Relaxed structures from a DFT study of the etch step (*Si)GeH2Cl + H2O(g) → *SiH + GeH2Cl(OH)(g) (H2O breaking the last Ge-Si back bond) on Si(111), with one H on each top Si atom

They can include metastable forms, forms that only their symmetry keeps from distorting, and reference structures, such as a clean host or a free molecule. Many lattices were held, and may come from another functional. Learned potentials proposed many of the starting structures, and made any amorphous part.

A slab (1 Cl, 1 Ge, 21 H, 1 O and 54 Si atoms), relaxed in r2SCAN+rVV10 with the first 27 atoms held:
78
Lattice="11.531 0 0 -5.7655 9.9861 0 0 0 27.5" pbc="T T F"
H 1.922 1.11 6
H 5.765 1.11 6
H 9.609 1.11 6
H 0 4.438 6
H 3.844 4.438 6
H 7.687 4.438 6
H -1.922 7.767 6
H 1.922 7.767 6
H 5.766 7.767 6
Si 1.922 1.11 7.496
Si 5.765 1.11 7.496
Si 9.609 1.11 7.496
Si 0 4.438 7.496
Si 3.844 4.438 7.496
Si 7.687 4.438 7.496
Si -1.922 7.767 7.496
Si 1.922 7.767 7.496
Si 5.766 7.767 7.496
Si 0 0 8.28
Si 3.844 0 8.28
Si 7.687 0 8.28
Si -1.922 3.329 8.28
Si 1.922 3.329 8.28
Si 5.766 3.329 8.28
Si -3.844 6.657 8.28
Si 0 6.657 8.28
Si 3.844 6.657 8.28
Si 0 0.001 10.627
Si 3.845 0 10.629
Si 7.686 0 10.628
Si -1.921 3.33 10.626
Si 1.923 3.327 10.631
Si 5.764 3.325 10.629
Si -3.841 6.66 10.623
Si 0.002 6.659 10.629
Si 3.842 6.658 10.628
Si 0 2.22 11.414
Si 3.843 2.216 11.426
Si 7.69 2.22 11.41
Si -1.922 5.55 11.406
Si 1.922 5.546 11.42
Si 5.769 5.548 11.4
Si -3.843 8.876 11.411
Si 0.001 8.877 11.419
Si 3.844 8.877 11.413
Si 5.775 5.55 13.746
Si 0.001 2.221 13.763
Si 3.847 2.199 13.783
Si 7.689 2.217 13.757
Si -1.921 5.557 13.751
Si 1.912 5.55 13.776
Si -3.84 8.876 13.759
Si -0.001 8.879 13.77
Si 3.843 8.878 13.764
Si 1.911 1.101 14.535
Si 5.781 1.107 14.544
Si 9.611 1.112 14.523
Si -0.013 4.438 14.529
Si 3.848 4.435 14.497
Si 7.696 4.437 14.512
Si -1.922 7.769 14.532
Si 1.923 7.771 14.531
Si 5.767 7.767 14.516
H 1.883 1.069 16.023
H 5.803 1.106 16.034
H 9.61 1.114 16.018
H 7.696 4.445 16.008
H -0.046 4.451 16.02
H -1.927 7.761 16.025
H 1.927 7.771 16.026
H 5.765 7.756 16.011
Ge 4.057 4.519 16.865
H 5.232 3.707 17.407
H 4.077 5.93 17.453
Cl 2.301 3.592 17.804
O 3.967 0.693 17.883
H 3.378 1.457 17.951
H 3.945 0.294 18.758

A slab (1 Cl, 1 Ge, 21 H, 1 O and 54 Si atoms), relaxed in r2SCAN+rVV10 with the first 27 atoms held:
78
Lattice="11.531 0 0 -5.7655 9.9861 0 0 0 27.5" pbc="T T F"
H 1.922 1.11 6
H 5.765 1.11 6
H 9.609 1.11 6
H 0 4.438 6
H 3.844 4.438 6
H 7.687 4.438 6
H -1.922 7.767 6
H 1.922 7.767 6
H 5.766 7.767 6
Si 1.922 1.11 7.496
Si 5.765 1.11 7.496
Si 9.609 1.11 7.496
Si 0 4.438 7.496
Si 3.844 4.438 7.496
Si 7.687 4.438 7.496
Si -1.922 7.767 7.496
Si 1.922 7.767 7.496
Si 5.766 7.767 7.496
Si 0 0 8.28
Si 3.844 0 8.28
Si 7.687 0 8.28
Si -1.922 3.329 8.28
Si 1.922 3.329 8.28
Si 5.766 3.329 8.28
Si -3.844 6.657 8.28
Si 0 6.657 8.28
Si 3.844 6.657 8.28
Si 0.001 0.002 10.627
Si 3.845 0 10.626
Si 7.688 0.001 10.627
Si -1.921 3.329 10.628
Si 1.922 3.329 10.628
Si 5.766 3.331 10.629
Si -3.844 6.657 10.629
Si 0.001 6.66 10.627
Si 3.846 6.658 10.629
Si 0.002 2.221 11.415
Si 3.845 2.218 11.409
Si 7.689 2.22 11.412
Si -1.92 5.548 11.413
Si 1.924 5.549 11.409
Si 5.767 5.549 11.423
Si -3.842 8.877 11.409
Si 0.001 8.879 11.414
Si 3.845 8.878 11.411
Si 0.003 2.221 13.767
Si 3.846 2.214 13.757
Si 7.69 2.218 13.761
Si -1.917 5.549 13.763
Si 5.77 5.548 13.779
Si 1.923 5.551 13.757
Si -3.838 8.879 13.757
Si 0.001 8.881 13.766
Si 3.845 8.88 13.761
Si 1.925 1.109 14.525
Si 5.769 1.114 14.528
Si 9.612 1.11 14.525
Si 0.006 4.441 14.526
Si 3.839 4.433 14.513
Si 7.698 4.435 14.525
Si -1.92 7.768 14.525
Si 1.924 7.77 14.521
Si 5.77 7.776 14.519
H 1.929 1.103 16.02
H 5.766 1.125 16.023
H 9.608 1.106 16.02
H 3.807 4.403 16.008
H 7.714 4.422 16.02
H 0.019 4.45 16.022
H -1.924 7.768 16.02
H 1.924 7.768 16.016
H 5.778 7.805 16.014
H 5.888 5.48 17.402
H 3.662 6.749 17.721
Ge 4.728 5.831 18.314
O 4.049 4.284 18.84
H 3.409 4.391 19.552
Cl 5.497 6.851 20.052

A slab (1 Cl, 1 Ge, 21 H, 1 O and 54 Si atoms), relaxed in r2SCAN+rVV10 with the first 27 atoms held:
78
Lattice="11.531 0 0 -5.7655 9.9861 0 0 0 27.5" pbc="T T F"
H 1.922 1.11 6
H 5.765 1.11 6
H 9.609 1.11 6
H 0 4.438 6
H 3.844 4.438 6
H 7.687 4.438 6
H -1.922 7.767 6
H 1.922 7.767 6
H 5.766 7.767 6
Si 1.922 1.11 7.496
Si 5.765 1.11 7.496
Si 9.609 1.11 7.496
Si 0 4.438 7.496
Si 3.844 4.438 7.496
Si 7.687 4.438 7.496
Si -1.922 7.767 7.496
Si 1.922 7.767 7.496
Si 5.766 7.767 7.496
Si 0 0 8.28
Si 3.844 0 8.28
Si 7.687 0 8.28
Si -1.922 3.329 8.28
Si 1.922 3.329 8.28
Si 5.766 3.329 8.28
Si -3.844 6.657 8.28
Si 0 6.657 8.28
Si 3.844 6.657 8.28
Si 0.002 -0.001 10.627
Si 3.843 -0.001 10.629
Si 7.688 0.001 10.628
Si -1.921 3.33 10.624
Si 1.925 3.325 10.629
Si 5.765 3.327 10.632
Si -3.845 6.659 10.629
Si -0.001 6.659 10.623
Si 3.847 6.657 10.629
Si -0.001 2.22 11.408
Si 3.846 2.215 11.427
Si 7.691 2.22 11.41
Si -1.921 5.549 11.406
Si 1.921 5.547 11.401
Si 5.767 5.546 11.421
Si -3.843 8.877 11.419
Si 0.001 8.876 11.411
Si 3.845 8.877 11.413
Si 1.915 5.549 13.748
Si 0.001 2.217 13.755
Si 3.847 2.198 13.787
Si 7.692 2.221 13.757
Si -1.921 5.557 13.751
Si 5.779 5.551 13.779
Si -3.84 8.879 13.772
Si -0.002 8.876 13.759
Si 3.845 8.877 13.764
Si 1.91 1.108 14.542
Si 5.787 1.1 14.532
Si 9.611 1.111 14.521
Si -0.006 4.437 14.512
Si 3.844 4.434 14.497
Si 7.705 4.436 14.529
Si -1.918 7.768 14.535
Si 1.921 7.767 14.518
Si 5.768 7.772 14.533
H 1.878 1.113 16.032
H 5.844 1.072 16.018
H 9.612 1.113 16.016
H -0.008 4.443 16.008
H 7.734 4.444 16.021
H -1.913 7.752 16.027
H 1.917 7.76 16.014
H 5.765 7.775 16.028
Ge 3.63 4.51 16.866
H 2.432 3.724 17.403
H 3.635 5.916 17.466
O 3.936 0.482 17.723
H 4.412 1.316 17.843
Cl 5.354 3.535 17.818
H 3.524 0.316 18.576

A slab (1 Cl, 1 Ge, 21 H, 1 O and 54 Si atoms), relaxed in r2SCAN+rVV10 with the first 27 atoms held:
78
Lattice="11.531 0 0 -5.7655 9.9861 0 0 0 27.5" pbc="T T F"
H 1.922 1.11 6
H 5.765 1.11 6
H 9.609 1.11 6
H 0 4.438 6
H 3.844 4.438 6
H 7.687 4.438 6
H -1.922 7.767 6
H 1.922 7.767 6
H 5.766 7.767 6
Si 1.922 1.11 7.496
Si 5.765 1.11 7.496
Si 9.609 1.11 7.496
Si 0 4.438 7.496
Si 3.844 4.438 7.496
Si 7.687 4.438 7.496
Si -1.922 7.767 7.496
Si 1.922 7.767 7.496
Si 5.766 7.767 7.496
Si 0 0 8.28
Si 3.844 0 8.28
Si 7.687 0 8.28
Si -1.922 3.329 8.28
Si 1.922 3.329 8.28
Si 5.766 3.329 8.28
Si -3.844 6.657 8.28
Si 0 6.657 8.28
Si 3.844 6.657 8.28
Si 0.001 0 10.627
Si 3.842 -0.001 10.629
Si 7.687 0.001 10.628
Si -1.922 3.33 10.626
Si 1.924 3.325 10.629
Si 5.764 3.327 10.631
Si -0.002 6.659 10.622
Si 3.846 6.658 10.628
Si 7.685 6.659 10.629
Si -0.001 2.219 11.41
Si 3.845 2.216 11.426
Si 7.689 2.22 11.413
Si -1.921 5.549 11.405
Si 1.921 5.548 11.399
Si 5.766 5.545 11.421
Si -3.844 8.876 11.42
Si 0 8.876 11.41
Si 3.845 8.877 11.413
Si 1.914 5.551 13.745
Si 0.001 2.218 13.759
Si 3.843 2.2 13.785
Si 7.689 2.221 13.762
Si 5.776 5.55 13.778
Si -1.923 5.557 13.751
Si -3.842 8.878 13.773
Si -0.003 8.876 13.758
Si 3.844 8.877 13.763
Si 1.91 1.108 14.544
Si 5.781 1.101 14.534
Si 9.61 1.111 14.522
Si -0.006 4.439 14.513
Si 3.839 4.436 14.499
Si 7.703 4.437 14.53
Si -1.919 7.769 14.533
Si 1.92 7.768 14.516
Si 5.765 7.771 14.532
H 1.887 1.109 16.035
H 5.818 1.067 16.021
H 9.611 1.11 16.017
H -0.005 4.449 16.009
H 7.738 4.45 16.021
H -1.912 7.76 16.026
H 1.92 7.757 16.011
H 5.757 7.768 16.027
Ge 3.624 4.514 16.868
H 2.448 3.702 17.41
H 3.606 5.922 17.463
O 3.838 0.607 17.83
Cl 5.38 3.58 17.802
H 4.375 1.409 17.902
H 3.789 0.271 18.73

A slab (1 Cl, 1 Ge, 21 H, 1 O and 54 Si atoms), relaxed in r2SCAN+rVV10 with the first 27 atoms held:
78
Lattice="11.531 0 0 -5.7655 9.9861 0 0 0 27.5" pbc="T T F"
H 1.922 1.11 6
H 5.765 1.11 6
H 9.609 1.11 6
H 0 4.438 6
H 3.844 4.438 6
H 7.687 4.438 6
H -1.922 7.767 6
H 1.922 7.767 6
H 5.766 7.767 6
Si 1.922 1.11 7.496
Si 5.765 1.11 7.496
Si 9.609 1.11 7.496
Si 0 4.438 7.496
Si 3.844 4.438 7.496
Si 7.687 4.438 7.496
Si -1.922 7.767 7.496
Si 1.922 7.767 7.496
Si 5.766 7.767 7.496
Si 0 0 8.28
Si 3.844 0 8.28
Si 7.687 0 8.28
Si -1.922 3.329 8.28
Si 1.922 3.329 8.28
Si 5.766 3.329 8.28
Si -3.844 6.657 8.28
Si 0 6.657 8.28
Si 3.844 6.657 8.28
Si 7.689 0 10.628
Si 11.529 0 10.626
Si -1.922 3.331 10.626
Si 1.923 3.329 10.629
Si 5.766 3.33 10.63
Si 0.002 6.656 10.629
Si 3.844 6.657 10.632
Si 7.686 6.654 10.629
Si -1.92 9.985 10.622
Si -0.001 2.22 11.407
Si 3.845 2.215 11.409
Si 7.69 2.22 11.409
Si -1.921 5.549 11.415
Si 1.925 5.546 11.424
Si 5.764 5.547 11.426
Si -3.842 8.877 11.4
Si 0.001 8.877 11.406
Si 3.845 8.875 11.42
Si -3.843 8.873 13.744
Si -0.005 2.221 13.755
Si 3.849 2.207 13.76
Si 7.69 2.22 13.757
Si 1.922 5.549 13.781
Si 5.768 5.548 13.786
Si -1.921 5.55 13.766
Si 0.003 8.879 13.752
Si 3.844 8.874 13.774
Si 1.915 1.105 14.505
Si 5.778 1.106 14.525
Si 9.61 1.11 14.523
Si -0.002 4.435 14.53
Si 3.844 4.424 14.529
Si 7.694 4.434 14.532
Si -1.919 7.774 14.517
Si 1.916 7.773 14.534
Si 5.774 7.775 14.532
H 1.88 1.099 15.999
H 5.795 1.106 16.016
H 9.611 1.122 16.019
H -0.01 4.427 16.025
H 7.706 4.427 16.027
H -1.928 7.788 16.014
H 1.883 7.796 16.023
H 5.819 7.81 16.023
Ge 3.832 4.235 16.906
H 2.566 3.592 17.466
H 5.084 3.572 17.475
H 3.097 0.262 17.652
Cl 3.845 6.251 17.748
O 3.831 0.858 17.834
H 4.026 0.725 18.767

A slab (1 Cl, 1 Ge, 21 H, 1 O and 54 Si atoms), relaxed in r2SCAN+rVV10 with the first 27 atoms held:
78
Lattice="11.531 0 0 -5.7655 9.9861 0 0 0 27.5" pbc="T T F"
H 1.922 1.11 6
H 5.765 1.11 6
H 9.609 1.11 6
H 0 4.438 6
H 3.844 4.438 6
H 7.687 4.438 6
H -1.922 7.767 6
H 1.922 7.767 6
H 5.766 7.767 6
Si 1.922 1.11 7.496
Si 5.765 1.11 7.496
Si 9.609 1.11 7.496
Si 0 4.438 7.496
Si 3.844 4.438 7.496
Si 7.687 4.438 7.496
Si -1.922 7.767 7.496
Si 1.922 7.767 7.496
Si 5.766 7.767 7.496
Si 0 0 8.28
Si 3.844 0 8.28
Si 7.687 0 8.28
Si -1.922 3.329 8.28
Si 1.922 3.329 8.28
Si 5.766 3.329 8.28
Si -3.844 6.657 8.28
Si 0 6.657 8.28
Si 3.844 6.657 8.28
Si 0.001 0.003 10.627
Si 3.844 0.003 10.63
Si 7.688 0.001 10.627
Si -1.919 3.327 10.628
Si 1.922 3.325 10.631
Si 5.765 3.326 10.631
Si -3.842 6.655 10.624
Si -0.004 6.657 10.625
Si 3.844 6.659 10.627
Si 0.001 2.219 11.424
Si 3.845 2.22 11.432
Si 7.69 2.219 11.413
Si -1.923 5.545 11.414
Si 1.921 5.548 11.403
Si 5.767 5.547 11.408
Si -3.843 8.874 11.404
Si 0.001 8.876 11.41
Si 3.846 8.878 11.411
Si 1.912 5.548 13.749
Si -3.84 8.87 13.749
Si 0.003 2.219 13.78
Si 3.845 2.201 13.794
Si 7.692 2.216 13.762
Si -1.918 5.545 13.764
Si 5.772 5.549 13.759
Si 0 8.874 13.758
Si 3.844 8.881 13.76
Si 1.915 1.09 14.534
Si 5.782 1.1 14.536
Si 9.612 1.11 14.533
Si 0.001 4.439 14.539
Si 3.84 4.442 14.505
Si 7.691 4.434 14.527
Si -1.92 7.765 14.521
Si 1.925 7.766 14.517
Si 5.767 7.77 14.516
H 1.904 1.037 16.021
H 5.811 1.077 16.027
H 9.6 1.101 16.027
H 7.682 4.435 16.023
H 0.004 4.46 16.029
H -1.923 7.774 16.016
H 1.927 7.762 16.013
H 5.77 7.778 16.012
Ge 3.812 4.637 16.888
H 2.548 5.294 17.443
H 5.052 5.307 17.481
O 0.459 2.572 17.847
Cl 3.814 2.651 17.824
H 1.422 2.513 17.923
H 0.133 2.083 18.608
